Computed values

Calculations on tetragonal CuIn2AsSe2(001) (I-4m2) with r2SCAN+rVV10 yield a valence band maximum below the vacuum level of 5.13 eV.

With r2SCAN+rVV10, we obtain for tetragonal TlHo2(AsO4)3 (I41/a) an energy of the next band above the CBM at the same k-point, relative to the CBM of 0.49 eV, a minimum energy spacing between the highest and second-highest valence bands near the band edge of 0.00 eV, a minimum eigenvalue of the hole effective-mass tensor of 3.27 m_e, an absolute VBM offset between spin channels of 0.00 eV and a VB1–VB2 splitting at the VBM of 0.00 eV.

Calculations on Nd3Cu2Sc(SO4)4(TeO3)4 (P1) with r2SCAN+U yield a mass density of 4.86 g cm⁻³ and a ΔE vs. competing phases of 10 meV atom⁻¹.

With r²SCAN, we obtain for the (10-10) surface of Mn3Co2As5 (P63/mmc) an E_vac − E_F of 4.96 eV.

Calculations on monoclinic WMoS4 (tungsten molybdenum sulfide) (Pm) with vdW-DF3-opt2 yield a sliding energy barrier of 2.06 meV/Å^2.

Calculations on orthorhombic Y2HfO5 (yttrium hafnium oxide) (Pnma) with HSE yield a calculated smallest direct band-gap energy E_g,dir of 5.29 eV.

With r2SCANh, we obtain for trigonal SrMg5Zn12N12 (strontium magnesium zinc nitride) (P-31m) a total magnetic moment per atom of 0.00 μ_B/atom.

Calculations on orthorhombic PbSn7Te8 (lead tin telluride) (Pmmm) with r2SCAN+rVV10 yield a mass density of 6.67 g cm⁻³, a ΔE vs. competing phases of 2 meV atom⁻¹ and an energy of cohesion of 3.27 eV/atom.

With r2SCAN+U, we obtain for orthorhombic CuTa2O6 (copper tantalum oxide) (Immm) a total magnetic moment per atom of 0.00 μ_B/atom.

Calculations on rhombohedral Ba2Ni9B6 (barium nickel boride) (R-3c) with r²SCAN yield a γ (most stable face and termination) of 0.64 J/m² and a work function Φ for the most stable facet and termination of 2.33 eV.

Calculations on monoclinic Cu2TeSe2(310) (C2) with r2SCAN+rVV10 yield a surface energy σ of 0.36 J/m².

Calculations on orthorhombic Y-Pt-Au compound YPtAu2(102) (Pmmn) with r²SCAN yield an E_vac − E_F of 4.16 eV.